Computed values

Crystal; Symmetry; System; Method; Remark; Result
AgAlSi₂As₄; #121; -; r²SCAN; -; heat of formation -0.13 eV/atom
WMoB₈; #187; -; r²SCAN; -; "TDDFT reflectance at 58.4 nm 43.6 %; TDDFT reflectance at 30.4 nm 0.76 %; inverse absorption coefficient α⁻¹ at 58.4 nm from time-dependent density functional theory 6.5 nm; inverse absorption coefficient α⁻¹ at 30.4 nm from time-dependent density functional theory 21.4 nm"
Sn₂SbTe₂; #160; temperature: 300, bands: hse06, carriers: electrons, doping: 19; strained cells' levels (r2SCAN, without spin-orbit coupling); -; deformation potential Ξ of the conduction band 2.7 eV
NbVTcRu; #216; -; GGA-PBEsol; -; "elastic shear modulus 101 GPa; elastic modulus (E) 270 GPa"
BaIr₂As₂; #139; -; r²SCAN; -; cell volume per atom 21.5 A^3/atom
ScTiNbB₆; #187; -; phonons alone in r2SCAN, at 300 K; -; r2SCAN electron mean free path at 300 K 32.6 nm
K₂LiTaSe₂S₂; #42; -; r²SCAN; -; ε_inf 4.38
(1̄12) LiMoOBr₂F₃ surface; #2; -; r2SCAN+rVV10; perhaps lowered by a distortion; surface energy σ 0.11 J/m^2
rock-salt BaO; Fm-3m; wavelength: 248, thickness: 2000, diameter: 80, bias: 5, gap: HSE06, bands: semilocal; AMSET (on r2SCAN's bands); -; "μe in the photodiode 28.9 cm²/(V s); hole mobility in the photodiode 8.3 cm²/(V s)"
Al₂CS; #122; -; r²SCAN; -; r2SCAN Boltzmann-transport lattice thermal conductivity κl along the best-conducting direction at 300 K 69.46 W m⁻¹ K⁻¹
Cr₂AlSi₃; #99; -; r²SCAN; -; heat of formation -0.21 eV/atom
double perovskite strontium copper tellurate; -; -; r2SCAN+U; -; "ρ_calc 6.11 g/cm3; E_hull (compound itself excluded from the hull) -12 meV/atom"